Computed values

With r2SCAN, we obtain for HgSnSrO₂Br₂ (Cm) a static dielectric constant of 17.9.
Calculations on GeSiC (P3m1) with r2SCAN+SOC yield a volume of 14.0 Å³/atom.